Calculated properties

According to r2SCAN+rVV10 with HSE06 band edges, Se_Zn in Cd2ZnSe3 [Imm2, #44] (remark: further charges may be stable) has a unpaired electrons (charge +2) of 0.00, a unpaired electrons (charge +1) of 1, a unpaired electrons (charge 0) of 0.00 and a unpaired electrons (charge -2) of 0.00. According to r2SCAN meta-GGA, the (10-10) surface of beta-MoSi2 (terminated by half a layer of Mo, with 2 Si beneath) has a surface energy of 2.41 J/m2. At the r2SCAN with HSE06 band edges level, Sc_i in ScTaO4 [Pnc2, #30] (remark: further charges may be stable) shows a transition level above valence band (+3/+2) of 4.28 eV, a transition level below conduction band (+3/+2) of 0.96 eV, a transition level above valence band (+2/+1) of 4.58 eV and a transition level below conduction band (+2/+1) of 0.66 eV. According to r2SCAN+rVV10 with HSE06 band edges, V_Se in ordered CdSe0.8S0.2 [P3m1, #156] (site 1b at 1/3 2/3 0.82, in the growth that favours it most) (remark: further charges may be stable) has a formation energy with Fermi level at valence band top (charge +2) of -0.30 eV, a formation energy with Fermi level at valence band top (charge +1) of 0.90 eV and a formation energy with Fermi level at valence band top (charge 0) of 1.16 eV. At the HSE06 hybrid DFT level, Ge_Al in alpha-Al2O3 shows a net spin moment (charge +1) of 0 μB and a net spin moment (charge -1) of 0 μB. At the r2SCAN+rVV10 with HSE06 band edges level, V_Sb in BaMg2Sb2 [P-3m1, #164] (remark: further charges may be stable) shows a transition level above valence band (+2/+1) of 0.18 eV, a transition level below conduction band (+2/+1) of 1.18 eV, a transition level above valence band (+1/0) of 1.34 eV and a transition level below conduction band (+1/0) of 0.02 eV. At the r2SCAN+rVV10 with HSE06 band edges level, Fe_Hf in HfS2 [R-3m, #166] (in the growth that favours it most) shows a formation energy with Fermi level at valence band top (charge +1) of 1.37 eV, a formation energy with Fermi level at valence band top (charge 0) of 1.72 eV, a formation energy with Fermi level at valence band top (charge -1) of 2.35 eV and a formation energy with Fermi level at valence band top (charge -2) of 3.91 eV. At the r2SCAN meta-GGA level, the (110) surface of AgSc(SO4)2 [C2/m] (ending in O over S and O) shows a surface energy of 0.67 J/m2. At the r2SCAN+rVV10 with HSE06 band edges level, V_Ge in Cu2CdGeTe2Se2 [C2, #5] (in the growth that favours it most) (remark: further charges may be stable) shows a formation energy with Fermi level at valence band top (charge +2) of 2.09 eV, a formation energy with Fermi level at valence band top (charge +1) of 2.50 eV, a formation energy with Fermi level at valence band top (charge 0) of 2.86 eV and a formation energy with Fermi level at valence band top (charge -3) of 4.76 eV. At the HSE06 hybrid DFT level, interstitial Na in rutile TiO2 [P42/mnm] (remark: further charges may be stable) shows an emission width at 300 K (hole capture at charge 0) of 0.63 eV. At the r2SCAN with HSE06 band edges level, V_P in Ca3Ga2P4 [C2/c, #15] (site 8f at 0.15 0.09 0.94, in the growth that favours it most) (remark: further charges may be stable) shows a formation energy with Fermi level at valence band top (charge +3) of 1.49 eV, a formation energy with Fermi level at valence band top (charge +2) of 1.33 eV, a formation energy with Fermi level at valence band top (charge +1) of 1.14 eV, a formation energy with Fermi level at valence band top (charge 0) of 1.87 eV, a formation energy with Fermi level at valence band top (charge -1) of 2.72 eV and a formation energy with Fermi level at valence band top (charge -2) of 4.53 eV. At the HSE06 hybrid DFT level, Cl_O-Ga_Zr in monoclinic ZrO2 (remark: shallow levels aren't counted) shows a lowest stable charge of -2 e.